Computed values

We ran DFT (PBE) on a (110) slab of ordered Zn0.5Cd0.5O (approx. thickness: 9 Å, orientation: {100} (parent cubic basis), substitution: Mn for outermost Cd) and found that its mean nearest-neighbor separation is 2.152 Å, its out-of-plane distance between the outermost atoms is 6.897 Å and its shortest interatomic distance between a substituted site and the remainder of the film is 2.085 Å. We ran PBE+D3(BJ) on a freestanding sheet of trigonal NbSSe [P-3m1, #164] (number of layers: 1) and found that its mean nearest-neighbor separation is 2.510 Å, its out-of-plane distance between the outermost atoms is 3.241 Å and its lattice parameter a is 3.371 Å. When the (101) surface of EuCo2Si2 [I4/mmm] (7.3 Å film) is calculated with DFT (PBE), the mean nearest-neighbor separation is 2.348 Å, the separation of the film's two opposite outermost atomic planes is 6.279 Å and the closest atom–atom distance is 2.150 Å. We ran DFT (PBE) on the (110) face of L21 Ru2FeSi (d_slab = 8.3 Å) and found that its mean nearest-neighbor separation is 2.507 Å, its separation of the film's two opposite outermost atomic planes is 6.400 Å and its closest atom–atom distance is 2.458 Å. We ran DFT (PBE) on the (100) face of orthorhombic titanium niobium silicide TiNbSi2 [Immm, #71] (d_slab = 3.6 Å) and found that its mean nearest-neighbor separation is 2.545 Å, its separation of the film's two opposite outermost atomic planes is 1.927 Å and its closest atom–atom distance is 2.536 Å. When the (001) face of monoclinic yttrium orthoniobate [P2/c, #13] (d_slab = 5.3 Å) is calculated with r2SCAN meta-GGA, the mean nearest-neighbor separation is 1.924 Å, the separation of the film's two opposite outermost atomic planes is 4.555 Å and the closest atom–atom distance is 1.833 Å. We ran DFT (PBEsol) on the (11-20) face of hexagonal ordered Si0.5Sn0.5 [P63/mmc, #194] (d_slab = 7.6 Å) and found that its mean nearest-neighbor separation is 2.741 Å, its separation of the film's two opposite outermost atomic planes is 6.073 Å and its closest atom–atom distance is 2.700 Å. When the (010) surface of GeSiAs2O [Cc] (6.3 Å film) is calculated with DFT (PBEsol), the mean nearest-neighbor separation is 1.998 Å, the separation of the film's two opposite outermost atomic planes is 3.181 Å and the closest atom–atom distance is 1.663 Å. When a (010) slab of tantalum titanium silicide TaTiSi2 (roughly 10 angstroms thick, using the ordered phase's crystallographic axes, outermost tantalum atoms replaced by hafnium) is calculated with DFT (PBEsol), the mean nearest-neighbor separation is 2.475 Å, the out-of-plane distance between the outermost atoms is 9.180 Å and the shortest interatomic distance between a substituted site and the remainder of the film is 2.550 Å. When a freestanding sheet of monoclinic BiSb3Te6 [Pm, #6] (number of layers: 1) is calculated with PBE+D3(BJ), the mean nearest-neighbor separation is 3.019 Å, the out-of-plane distance between the outermost atoms is 7.480 Å, the lattice parameter a is 4.257 Å and the b-axis lattice constant is 7.393 Å. When the (100) face of orthorhombic magnesium mercury zinc telluride MgHg3ZnTe5 [Imm2, #44] (d_slab = 4.5 Å) is calculated with DFT (PBEsol), the mean nearest-neighbor separation is 2.693 Å, the separation of the film's two opposite outermost atomic planes is 3.268 Å and the closest atom–atom distance is 2.568 Å. We ran DFT-LDA on the (10-10) face of hexagonal tungsten mononitride [P63mc, #186] (d_slab = 5.0 Å) and found that its mean nearest-neighbor separation is 1.894 Å, its separation of the film's two opposite outermost atomic planes is 3.409 Å and its closest atom–atom distance is 1.894 Å. When a sheet of CrSbS3 [P3m1] (3 layers) is calculated with rev-vdW-DF2, the mean nearest-neighbor separation is 2.413 Å, the out-of-plane distance between the outermost atoms is 24.55 Å and the average layer-to-layer distance is 9.145 Å. When the (100) face of orthorhombic Cs3BrI2 [Cmmm, #65] (d_slab = 6.3 Å) is calculated with DFT (PBEsol), the mean nearest-neighbor separation is 3.712 Å, the separation of the film's two opposite outermost atomic planes is 3.404 Å and the closest atom–atom distance is 3.619 Å. We ran DFT (PBEsol) on a (101) film of CuO (about 8 Å thick, with S for the outermost O) and found that its mean nearest-neighbor separation is 1.942 Å, its out-of-plane distance between the outermost atoms is 7.495 Å and its shortest interatomic distance between a substituted site and the remainder of the film is 2.115 Å. When the (110) face of anatase hafnium dioxide [I41/amd, #141] (d_slab = 4.2 Å) is calculated with DFT (PBEsol), the mean nearest-neighbor separation is 1.950 Å, the separation of the film's two opposite outermost atomic planes is 2.906 Å and the closest atom–atom distance is 1.911 Å. We ran PBE+D3(BJ) on a sheet of InPN2 [P3m1] (3 layers) and found that its mean nearest-neighbor separation is 1.812 Å, its out-of-plane distance between the outermost atoms is 18.11 Å and its average layer-to-layer distance is 7.190 Å. We ran DFT-LDA on the (100) face of tetragonal tungsten titanium oxide WTiO4 [I-4m2, #119] (d_slab = 7.7 Å) and found that its mean nearest-neighbor separation is 1.881 Å, its separation of the film's two opposite outermost atomic planes is 6.651 Å and its closest atom–atom distance is 1.783 Å. We ran PBE+D3(BJ) on a freestanding sheet of rhombohedral lead titanium bromide PbTiBr6 [R3, #146] (number of layers: 1) and found that its mean nearest-neighbor separation is 2.590 Å, its out-of-plane distance between the outermost atoms is 2.999 Å and its lattice parameter a is 7.047 Å. We ran DFT (PBEsol) on the (010) face of orthorhombic magnesium silicon nitride [Pna21, #33] (d_slab = 6.5 Å) and found that its mean nearest-neighbor separation is 1.774 Å, its separation of the film's two opposite outermost atomic planes is 5.272 Å and its closest atom–atom distance is 1.645 Å. We ran rev-vdW-DF2 on a freestanding sheet of 2H-molybdenum(IV) telluride [P63/mmc, #194] (3-layer-thick film) and found that its mean nearest-neighbor separation is 2.732 Å, its out-of-plane distance between the outermost atoms is 17.79 Å and its average layer-to-layer distance is 7.085 Å. We ran DFT (PBEsol) on the (0001) face of hcp magnesium metal [P63/mmc, #194] (d_slab = 15.4 Å) and found that its mean nearest-neighbor separation is 3.174 Å, its separation of the film's two opposite outermost atomic planes is 13.02 Å and its closest atom–atom distance is 3.165 Å. We ran DFT (PBE) on the (010) face of orthorhombic ordered Sn0.5Si0.5O2 [Cmmm, #65] (d_slab = 9.8 Å) and found that its mean nearest-neighbor separation is 1.863 Å, its separation of the film's two opposite outermost atomic planes is 8.845 Å and its closest atom–atom distance is 1.737 Å. We ran DFT (PBEsol) on the (10-10) face of rhombohedral cobalt nickel silicide CoNiSi4 [R-3m, #166] (d_slab = 4.4 Å) and found that its mean nearest-neighbor separation is 2.251 Å, its separation of the film's two opposite outermost atomic planes is 3.118 Å and its closest atom–atom distance is 2.223 Å.